GeNi₂O₆Sc in P1 by r2SCAN+U → effective mass of holes in a direction inclined at 5° to [101̄] 6.0 m_e, effective mass of holes in a direction inclined at 9° to [101] 9.0 m_e, effective hole mass at 2 degrees from the direction perpendicular to the a–c plane 13 m_e
SrAgBrCl2 in P21/m by r2SCAN+rVV10 → hole effective mass along the b axis 1.6 m_e, effective mass of holes in a direction inclined at 3° to [101] 15 m_e
As₂K₄Zn in R3̄m by r2SCAN+rVV10 → in-plane (ab) hole effective mass 2.9 m_e, hole effective mass along the c axis 16 m_e
B₂K₂La₂O₇ in P2₁/c by r²SCAN → hole effective mass along the c axis 4.7 m_e, hole effective mass along the b axis 11 m_e